First-principles data

Mg$_3$Y$_3$PdCuAl [P3]; HSE06; DOS near E$_F$ (about ±0.4 eV): 0.602 states/eV per atom
Cd$_4$ZnSeTe$_4$ [Cm]; MS0 (remark: doubtful: it includes the strain energy of another functional's geometry); E$_f$: -0.48 eV/atom
La$_6$RhCo [R$\bar{3}$]; SevenNet-0 (machine-learned potential); B$_0$: 34 GPa
HfGaAl2 [Fmmm]; r2SCAN; DOS near E$_F$ (about ±0.4 eV): 0.279 states/eV per atom